crystal, space group, case, method, result
Ti₂NiAl₅, P2, -, DFT-PBEsol, N(E) within ~0.2 eV of E_F 0.613 states/eV per atom
ZrPtSi, Pnma, +1.8% shear strain between [001] and [010], optB88-vdW, energy difference ΔE with respect to the unstrained lattice 1.778 meV per atom; τ 1.882 GPa
CdZn3O4, Cm, -, RPBE, hole eff. mass (directional harmonic avg.) 0.293 mₑ
Rh₂Au₂CTe, P4mm, -, rev-vdW-DF2, volume 18 Å^3/atom